Simulation summary

* Rb2HgPdCl6 [I4/mmm]: r²SCAN+rVV10 electron effective mass for density of states calculations 1.7 m_0, NC (300 K) 5.6e+19 cm^-3, energy distance from the lowest conduction band to the next 2.17 eV, hole effective mass mh* 0.96 m_0, valence band DOS mass 1.9 m_0, effective DOS Nv (T = 300 K) 6.5e+19 cm^-3
* O8SnW2 [P2/c]: r2SCAN meta-GGA electron effective mass for density of states calculations 0.89 m_0, NC (300 K) 2.1e+19 cm^-3, energy distance from the lowest conduction band to the next 0.57 eV, hole effective mass mh* 7.0 m_0, valence band DOS mass 11 m_0, effective DOS Nv (T = 300 K) 9.1e+20 cm^-3
* Na8CeSi6O18 [R-3m]: r2SCAN meta-GGA electron effective mass for density of states calculations 32 m_0, NC (300 K) 4.5e+21 cm^-3, energy distance from the lowest conduction band to the next 0.26 eV, hole effective mass mh* 7.5 m_0, valence band DOS mass 13 m_0, effective DOS Nv (T = 300 K) 1.2e+21 cm^-3
* ordered Sn0.875Ge0.125O2 [Immm]: r2SCAN meta-GGA electron effective mass for density of states calculations 0.22 m_0, NC (300 K) 2.6e+18 cm^-3, energy distance from the lowest conduction band to the next 3.69 eV, hole effective mass mh* 1.6 m_0, valence band DOS mass 1.6 m_0, effective DOS Nv (T = 300 K) 4.9e+19 cm^-3
* PaPb2S6Tm [R3]: r²SCAN+rVV10 electron effective mass for density of states calculations 28 m_0, NC (300 K) 3.7e+21 cm^-3, energy distance from the lowest conduction band to the next 0.12 eV, hole effective mass mh* 2.5 m_0, valence band DOS mass 5.2 m_0, effective DOS Nv (T = 300 K) 3e+20 cm^-3
* HfMn2Te4 [C2/m]: r²SCAN+rVV10 electron effective mass for density of states calculations 0.70 m_0, NC (300 K) 1.5e+19 cm^-3, energy distance to the next-lowest conduction band with the same spin orientation 0.88 eV, hole effective mass mh* 0.44 m_0, valence band DOS mass 2.4 m_0, effective DOS Nv (T = 300 K) 9.2e+19 cm^-3
* Bi2HgK2Rb2 [R-3m]: r²SCAN+rVV10 electron effective mass for density of states calculations 0.22 m_0, NC (300 K) 2.6e+18 cm^-3, energy distance from the lowest conduction band to the next 1.53 eV, hole effective mass mh* 2.0 m_0, valence band DOS mass 5.2 m_0, effective DOS Nv (T = 300 K) 3e+20 cm^-3
* C10H14LiN5O3 [P-1]: r²SCAN+rVV10 electron effective mass for density of states calculations 17 m_0, NC (300 K) 1.7e+21 cm^-3, energy distance from the lowest conduction band to the next 0.08 eV, hole effective mass mh* 16 m_0, valence band DOS mass 8.8 m_0, effective DOS Nv (T = 300 K) 6.5e+20 cm^-3